Calculated properties

formula	symmetry	case	theory	remark	result
Cu2Au4Ba3(010) surface	C2/m	t_film = 9.2 Å	HISS	-	DOS within ~0.2 eV of EF 0.286 states/eV per atom
Cu6Ag(100) surface	Immm	t_film = 5.3 Å	HISS	-	calculated electronic band gap 0.00 eV
Co5Se8	F-43m	-	r²SCAN-L	-	DOS within ~0.4 eV of EF 0.643 states/eV per atom
Ti6Si2C	P-62m	-	r2SCAN	-	calculated density 4.640 g cm⁻³; ⟨dNN⟩ 2.468 Å; lattice parameter along the a axis 6.716 Å; cell parameter along the c axis 3.256 Å; average distance d_avg from Si to the 9 nearest atoms 2.622 Å; average distance d_avg from C to the 9 nearest atoms 2.410 Å
Ca2IrRhZn4	Amm2	-	HSE06	doubtful: the cell and its end members may not have kept one structure	ΔE_mix vs. Cmcm CaRhZn2 and Cmcm CaIrZn2 -1.361 meV/atom
Ti2Nb2CN3	P4mm	(110) surface, 8.7 Å film	r2SCAN	-	workfunction 3.05 eV
Zr4InC2S	P-6m2	-	r2SCAN	-	volume per atom 17.0 Å^3/atom
TiSnS3Se	Imm2	Sb substituting for Se, 1 in 6	r²SCAN+SOC	-	DOS within ~0.4 eV of EF 0.244 states/eV per atom
AlCl3	R-3	neutral Li interstitial, 32-atom cell	HSE06+D3(BJ)	doubtful	net μ_spin per cell 0.000 μB; largest single-site spin moment (m_max) 0.000 μB
ZnMgS2(100) surface	Pmn2_1	t_film = 11.7 Å	r2SCAN	-	E_vac − E_CBM 2.95 eV
Al5Cu(101) surface	P4/mmm	t_film = 13.6 Å	vdW-DF3-opt2	-	workfunction 4.16 eV
AlGa3In4N8	Cmm2	C_N defect (next to 3 Ga and 1 In), 1 in every 16 substituted	MACE-MPA-0 (machine-learned potential)	-	substitution energy E_sub 2.27 eV